Calculated properties

DFT (r2SCAN) gives B1 Ru6 Sc1 Ti1 (I4̄m2, tetragonal) an electronic density of states near the Fermi level (within about 0.4 eV) of 1.143 states/eV per atom. hybrid DFT (HSE06) gives C4 Cr4 Mo2 Nb1 Zr1 (I4mm, tetragonal) (under 5 GPa) an electronic density of states near the Fermi level (within about 0.4 eV) of 0.452 states/eV per atom. rSCAN gives Hf1 Sn2 Ti3 (P6̄m2, hexagonal) an electronic density of states near the Fermi level (within about 0.4 eV) of 0.771 states/eV per atom. DFT (PBEsol) gives CoNiAgAl3 (I4/mmm) (I4/mmm order with 80% unlike pairs) an electronic density of states near the Fermi level (within about 0.4 eV) of 0.487 states/eV per atom and a total energy with respect to the I4/mmm configuration with 100% unlike-atom pairs of -4.935 meV atom⁻¹. DFT (PBEsol) gives Nb3 Pd12 Ti1 (P3̄m1, trigonal) (in the Zr₃TiPd₁₂ lattice) an electronic density of states near the Fermi level (within about 0.4 eV) of 0.931 states/eV per atom. EV93 predicts that Al1 Co1 Ni1 Si2 (Cm, monoclinic) has an electronic density of states near the Fermi level (within about 0.4 eV) of 0.245 states/eV per atom. DFT (PBEsol) predicts that Np3 Se4 (I4̄3d, cubic) (uniaxial strain ∥ [001]: +1.2%) has an electronic density of states near the Fermi level (within about 0.4 eV) of 2.586 states/eV per atom, a spin polarization near E_F of 96.11 %, a max. atomic spin moment m_s of 3.773 μ_B, a strain energy E_s of 1.368 meV atom⁻¹ and a σ (uniaxial, tension positive) of 1.615 GPa. rVV10 gives C₆H₁₄AgN₄O₁₂ (P1̄, triclinic) (remark: doubtful: the average over energy may be far from the value at the Fermi level itself, and can even change the other way) an electronic density of states near the Fermi level (within about 0.4 eV) of 0.105 states/eV per atom. DFT (r2SCAN) gives As2 Ba3 Cr2 O5 Sc2 (I4/mmm, tetragonal) (biaxially strained by -3% in the (100) plane, cell otherwise fixed) an electronic density of states near the Fermi level (within about 0.4 eV) of 0.256 states/eV per atom, a max. atomic spin moment m_s of 3.344 μ_B and an average in-plane normal stress (+ tensile, − compressive) of -6.323 GPa. SCAN gives Al6 Co1 Pt1 Ru4 (P4/mmm, tetragonal) an electronic density of states near the Fermi level (within about 0.4 eV) of 0.551 states/eV per atom. DFT (r2SCAN) predicts that As2 Mg6 Mn1 (P3, trigonal) has an electronic density of states near the Fermi level (within about 0.4 eV) of 0.434 states/eV per atom, a spin polarization near E_F of -19.21 % and a max. atomic spin moment m_s of 4.036 μ_B. DFT (PBEsol) gives Ca1 Co1 O6 Ru1 (P3̄1m, trigonal) an electronic density of states near the Fermi level (within about 0.4 eV) of 0.582 states/eV per atom, a spin polarization near E_F of -29.55 % and a max. atomic spin moment m_s of 1.106 μ_B. N12 predicts that Ir2 Pb1 (Pnma, orthorhombic) (in the Ir₂Sn lattice) has an electronic density of states near the Fermi level (within about 0.4 eV) of 0.586 states/eV per atom. DFT (PBEsol) gives Fe1 Ni12 Pt3 (P4/mmm, tetragonal) (under 6 GPa) an electronic density of states near the Fermi level (within about 0.4 eV) of 1.341 states/eV per atom, a spin polarization near E_F of -45.98 % and a max. atomic spin moment m_s of 2.787 μ_B. LAK predicts that Co1 Ni1 Pd2 Si4 (Pm, monoclinic) ((001)-plane biaxial strain: -3%) has an electronic density of states near the Fermi level (within about 0.4 eV) of 0.261 states/eV per atom. DFT-LDA gives Ag3 Au4 In3 Sn2 (R3m, rhombohedral) an electronic density of states near the Fermi level (within about 0.4 eV) of 0.343 states/eV per atom. r2SCAN+D3(BJ) gives Mo2TaSnS8 (Amm2) an electronic density of states near the Fermi level (within about 0.4 eV) of 0.367 states/eV per atom. OFR2 gives As4 Nb3 Se4 Ta1 (C2, monoclinic) an electronic density of states near the Fermi level (within about 0.4 eV) of 0.592 states/eV per atom. DFT (PBEsol) predicts that C2 Hf3 S2 Ti1 (P3m1, trigonal) has an electronic density of states near the Fermi level (within about 0.4 eV) of 0.227 states/eV per atom. r2SCAN+D3(BJ) predicts that As2 B7 In1 P6 (P3m1, trigonal) has an electronic density of states near the Fermi level (within about 0.4 eV) of 0.103 states/eV per atom. HSEsol predicts that Al3 C2 P2 V1 (P3̄m1, trigonal) (in the Ti₃VC₂P₂ lattice) has an electronic density of states near the Fermi level (within about 0.4 eV) of 0.263 states/eV per atom. rMS-RPBEl gives La3 Ni2 S6 (I4/mmm, tetragonal) ((001)-plane biaxial strain: +1.2%) an electronic density of states near the Fermi level (within about 0.4 eV) of 0.450 states/eV per atom. hybrid DFT (HSE06) gives Co1 Ni1 Pt4 (P4/nmm, tetragonal) (shear strain of +4.5% between the [110] and [001] directions) an electronic density of states near the Fermi level (within about 0.4 eV) of 0.371 states/eV per atom, a spin polarization near E_F of -15.73 %, a max. atomic spin moment m_s of 2.443 μ_B, a strain energy E_s of 0.632 meV atom⁻¹ and a shear stress component of 3.876 GPa. DFT (r2SCAN) predicts that Bi1 Te3 Y4 (Cmmm, orthorhombic) has an electronic density of states near the Fermi level (within about 0.4 eV) of 0.507 states/eV per atom and an energy difference ΔE with respect to the I4/mmm ordered configuration of 1.710 meV atom⁻¹.